crystal & space group & system & method & remark & result \\
\hline
Ru & #194 & B–vacancy complex, vacancies in thermal equilibrium, B$_{2}$H$_{6}$ and H$_{2}$ partial pressures of 1 bar each, neglecting compound formation & r²SCAN+rVV10 on rescaled r²SCAN geometries & not checked against measurements & base-10 logarithm of the solid solubility of boron at 100 °C in atoms per matrix atom -18.4; base-10 logarithm of the solid solubility of boron at 400 °C in atoms per matrix atom -7.2 \\
intermetallic Ni$_{3}$Al & #221 & boron interstitial defect, p(B$_{2}$H$_{6}$) = p(H$_{2}$) = 1 bar, assuming no compound formation & r2SCAN & not checked against measurements; run without spin, though r2SCAN would give the crystal moments; beyond the dilute limit, so only a formal value & base-10 logarithm of the solid solubility of boron at 100 °C in atoms per matrix atom 16.8; base-10 logarithm of the solid solubility of boron at 400 °C in atoms per matrix atom 11.2; base-10 logarithm of the solid solubility of boron at 800 °C in atoms per matrix atom 8.8 \\
Cu & #225 & B–vacancy complex, vacancies in thermal equilibrium, B$_{2}$H$_{6}$ and H$_{2}$ partial pressures of 1 bar each, neglecting compound formation & r2SCAN & not checked against measurements; beyond the dilute limit, so only a formal value & base-10 logarithm of the solid solubility of boron at 800 °C in atoms per matrix atom -0.6 \\
Ti & #194 & B–vacancy complex, vacancies in thermal equilibrium, B$_{2}$H$_{6}$ and H$_{2}$ partial pressures of 1 bar each, neglecting compound formation & RPBE on rescaled r²SCAN geometries & not checked against measurements; beyond the dilute limit, so only a formal value & base-10 logarithm of the solid solubility of boron at 400 °C in atoms per matrix atom 0.0; base-10 logarithm of the solid solubility of boron at 800 °C in atoms per matrix atom 2.5 \\
tantalum carbide (TaC) & #225 & boron interstitial defect, p(B$_{2}$H$_{6}$) = p(H$_{2}$) = 1 bar, assuming no compound formation & r2SCAN & not checked against measurements & base-10 logarithm of the solid solubility of boron at 100 °C in atoms per matrix atom -47.4; base-10 logarithm of the solid solubility of boron at 400 °C in atoms per matrix atom -23.8; base-10 logarithm of the solid solubility of boron at 800 °C in atoms per matrix atom -12.7 \\
nickel silicide (Ni$_{3}$Si) & #221 & boron interstitial defect, p(B$_{2}$H$_{6}$) = p(H$_{2}$) = 1 bar, assuming no compound formation & PBEsol on rescaled r²SCAN geometries & not checked against measurements; beyond the dilute limit, so only a formal value & base-10 logarithm of the solid solubility of boron at 400 °C in atoms per matrix atom -0.9; base-10 logarithm of the solid solubility of boron at 800 °C in atoms per matrix atom 1.1 \\